First-principles data

At the DD-PBE0 on HSE06 geometries level, Mg_{In}–N_{O} in bixbyite In2O3 [#206] (net charge +1, electron spin 1/2, host In site with 6 bonds to O averaging 2.19 Å, symmetry close to C1) shows a N↑ − N↓ summed over all In atoms of 0.00 electrons, a N↑ − N↓ summed over all Mg atoms of 0.01 electrons, a N↑ − N↓ summed over all N atoms of 0.68 electrons and a N↑ − N↓ summed over all O atoms of 0.31 electrons.
According to r²SCAN on HSE06 geometries, In on P's site in zinc-blende InP [F-43m] (charge +1, spin 3/2, about Td symmetry) has a N↑ − N↓ summed over all In atoms of 1.89 electrons and a N↑ − N↓ summed over all P atoms of 1.11 electrons.